Computed values

Calculations on an O vacancy with one H 2.3 Å away (charge 0; as H on metal; the missing O was bonded to 1 Ga and 2 Zn; the metals nearest to the vacant site are Ga at 1.6 Å, Zn at 2.0 Å, Zn at 2.7 Å, Ga at 3.0 Å and Ga at 3.7 Å) in amorphous InGaZnO4 with a low mass density of 5.53 g cm⁻³ with HSE06 on r²SCAN geometries (remark: not checked against measurements; a learned potential made the glass; the structure isn't a minimum in HSE06; it may ionize in a larger cell; this form is never the stable one in HSE06) yield a standard deviation of the whole ESR pattern from In, Ga and H hyperfine splittings of 100.6 mT, a standard deviation of the whole ESR pattern from In, Ga and H hyperfine splittings (without the nucleus that adds most) of 6.5 mT and a participation ratio of the spin (as a share of a cell of about 170 atoms) of 0.031.